DFT results

## ScHf₂NiIr₂Al₃(102) surface (space group Amm2), 2 Ir termination above 2 Hf
r2SCAN meta-GGA results
vacuum work function: 4.21 eV

## LaIrGe₃(101) surface (space group I4mm), La termination above Ge
r2SCAN meta-GGA results
vacuum work function: 2.26 eV